- In2Sc3AlN6 in Pm: LDA hole effective mass (harmonic mean over directions) 0.431 m₀
- SrZrO3 in R-3c: HSE06+BSE refractive index at λ = 589 nm from the Bethe–Salpeter equation 2.177
- ZrTi4O10 in P-3m1: r2SCAN+D3(BJ) density 4.059 g cm⁻³, mean nearest-neighbour (NN) spacing 1.996 Å, length of lattice vector a 3.036 Å, unit-cell parameter c 22.68 Å, average distance from the O site to its 3 nearest neighbors 1.996 Å
- Mn3FePd4 in P4/mmm: r²SCAN (remark: not the ground state) DOS within ~0.2 eV of E_F 0.497 states/eV per atom, electron spin polarization in an energy window around E_F -53.84 %, maximum atom-resolved spin moment 4.218 Bohr magnetons, local orbital moment on the most magnetic species 0.004 Bohr magnetons